Calculations on the Ir(111)/w-Al0.67Sc0.33N(0001)/Ir(111) capacitor in short circuit (8 cation planes thick, ordered alloy with zigzag chains of the rarer cation, fcc Ir strained to fit the film, abrupt single-domain model, polarized from bottom to top, with one N vacancy in the outermost layer at the top interface, one per 55 Å², neutral cell) with RPBE on r2SCAN+rVV10 geometries (remark: not checked against measurements) yield a vacancy formation energy (relative to N2 at 0 K, uncorrected) of 1.62 eV.